Computed values

shorted MIM capacitor with a wurtzite Al0.67Sc0.33N(0001) dielectric and Pt(111) electrodes, 8 cation planes thick, ordered alloy with zigzag chains of the rarer cation, fcc Pt strained to fit the film, abrupt single-domain model, with Al in place of the metal of the electrode's first plane at its top interface, polarized away from the top interface, at the interface that the polarization points away from; r2SCAN+rVV10 (remark: not checked against measurements; an electrode reconstructed); distance from the film's outermost cations to the electrode's first plane 3.77 Å; buckling of the electrode's first plane 2.68 Å; Bader charge of the nearer half of the electrode 8.49 e/nm²; mean Bader charge of the film's outermost N -2.19 e; greatest height of the film's N beyond its outermost cations 0.74 Å
short-circuited Ru/wz-AlN/Ru heterostructure with all layers (0001)-oriented, 8 cation planes thick, hcp Ru strained to fit the film, abrupt single-domain model, with 1/3 H added for each outermost cation at its top interface, polarized away from the top interface, at the interface that the polarization points toward; r2SCAN+rVV10 (remark: not checked against measurements); distance from the film's outermost cations to the electrode's first plane 2.49 Å; buckling of the electrode's first plane 0.04 Å; Bader charge of the nearer half of the electrode -5.56 e/nm²; mean Bader charge of the film's outermost N -2.38 e; greatest height of the film's N beyond its outermost cations -0.62 Å
shorted MIM capacitor with a wurtzite AlN(0001) dielectric and Pt(111) electrodes, 8 cation planes thick, fcc Pt strained to fit the film, abrupt single-domain model, with 1 N removed and 1 O added for each outermost cation at its top interface, polarized toward the top interface, at the interface that the polarization points toward; r2SCAN+rVV10 (remark: not checked against measurements; an electrode reconstructed); distance from the film's outermost cations to the electrode's first plane 2.02 Å; buckling of the electrode's first plane 0.11 Å; Bader charge of the nearer half of the electrode -13.20 e/nm²; mean Bader charge of the film's outermost O -1.73 e; greatest height of the film's O beyond its outermost cations -1.02 Å
short-circuited TiN(111)/Pca2_1-Hf0.5Zr0.5O2(001)/TiN(111) heterostructure with each electrode terminated by its N plane, 8 cation planes thick, ordered alloy, rock-salt TiN strained to fit the film, abrupt single-domain model, polarization counted from cubic fluorite, with 1 O removed for each outermost cation at its top interface, polarized away from the top interface, at the interface that the polarization points away from; r2SCAN+rVV10 (remark: not checked against measurements); distance from the film's outermost cations to the electrode's first plane 1.75 Å; buckling of the electrode's first plane 0.19 Å; Bader charge of the nearer half of the electrode -6.53 e/nm²
shorted parallel-plate capacitor made of (0001)-oriented WZ Zn0.67Mg0.33O and (111)-oriented, hafnium-terminated HfN electrodes, 8 cation planes thick, ordered alloy with zigzag chains of the rarer cation, rock-salt HfN strained to fit the film, single domain, at the interface that the polarization points away from; r2SCAN+rVV10 (remark: not checked against measurements; an interface reacted); distance from the film's outermost cations to the electrode's first plane 3.24 Å; buckling of the electrode's first plane 0.05 Å; Bader charge of the nearer half of the electrode 13.34 e/nm²; mean Bader charge of the film's outermost O -1.41 e; greatest height of the film's O beyond its outermost cations 2.23 Å
(001)-oriented polar orthorhombic Hf0.5Zr0.5O2 (space group Pca2_1) between short-circuited (110)-oriented silver electrodes, 8 cation planes thick, ordered alloy, fcc Ag strained to fit the film, abrupt single-domain model, polarization counted from cubic fluorite, at the interface that the polarization points away from; r2SCAN+rVV10 (remark: not checked against measurements; the electrode is strained by up to 6.8%; an electrode reconstructed; the film reconstructed here); distance from the film's outermost cations to the electrode's first plane 3.17 Å; buckling of the electrode's first plane 0.57 Å; Bader charge of the nearer half of the electrode 1.83 e/nm²; mean Bader charge of the film's outermost O -1.26 e; greatest height of the film's O beyond its outermost cations 1.26 Å
short-circuited RuO2(100)/Pca2_1-Hf0.5Zr0.5O2(001)/RuO2(100) heterostructure with each electrode terminated by its O plane, 8 cation planes thick, ordered alloy, rutile RuO2 strained to fit the film, abrupt single-domain model, polarization counted from cubic fluorite, with 1/2 O removed and 1/2 N added for each outermost cation at its top interface, polarized toward the top interface, at the interface that the polarization points toward; r2SCAN+rVV10 (remark: not checked against measurements; an electrode reconstructed; the film became distorted at an interface; the film reconstructed here); distance from the film's outermost cations to the electrode's first plane 1.39 Å; buckling of the electrode's first plane 0.94 Å; Bader charge of the nearer half of the electrode -3.33 e/nm²; mean Bader charge of the film's outermost N -0.68 e; mean Bader charge of the film's outermost O -1.18 e; greatest height of the film's N beyond its outermost cations 1.63 Å
a shorted capacitor of polar (Pca21) Hf0.5Zr0.5O2 (111) between Pt(111) electrodes, 6 cation planes thick, ordered alloy, fcc Pt strained to fit the film, abrupt single-domain model, polarization counted from cubic fluorite, with Al in place of all the outermost cations and 1/2 O removed for each outermost cation at its top interface, polarized toward the top interface, at the interface that the polarization points toward; r2SCAN+rVV10 (remark: not checked against measurements; an electrode reconstructed; the film reconstructed here); distance from the film's outermost cations to the electrode's first plane 2.48 Å; buckling of the electrode's first plane 0.40 Å; Bader charge of the nearer half of the electrode -2.80 e/nm²; mean Bader charge of the film's outermost O -1.40 e; greatest height of the film's O beyond its outermost cations 0.70 Å
(001)-oriented polar orthorhombic Hf0.5Zr0.5O2 (space group Pca2_1) between short-circuited (110)-oriented molybdenum electrodes, 8 cation planes thick, ordered alloy, bcc Mo strained to fit the film, abrupt single-domain model, polarization counted from cubic fluorite, with Ru in place of the metal of the electrode's first plane at its top interface, polarized away from the top interface, at the interface that the polarization points away from; r2SCAN+rVV10 (remark: not checked against measurements); distance from the film's outermost cations to the electrode's first plane 2.81 Å; buckling of the electrode's first plane 0.36 Å; Bader charge of the nearer half of the electrode 1.61 e/nm²; mean Bader charge of the film's outermost O -1.17 e; greatest height of the film's O beyond its outermost cations 1.30 Å
a shorted capacitor of polar (Pca21) Hf0.5Zr0.5O2 (001) between Si-ended CoSi2(001) electrodes, 8 cation planes thick, ordered alloy, fluorite-type CoSi2 strained to fit the film, abrupt single-domain model, polarization counted from cubic fluorite, with 1/2 O added and 1/2 H added for each outermost cation at its top interface, polarized toward the top interface, at the interface that the polarization points toward; r2SCAN+rVV10 (remark: not checked against measurements; the electrode is strained by up to 5.1%; an electrode reconstructed); distance from the film's outermost cations to the electrode's first plane 2.70 Å; buckling of the electrode's first plane 0.17 Å; Bader charge of the nearer half of the electrode 7.76 e/nm²; mean Bader charge of the film's outermost H -0.67 e; mean Bader charge of the film's outermost O -1.46 e; greatest height of the film's H beyond its outermost cations 1.13 Å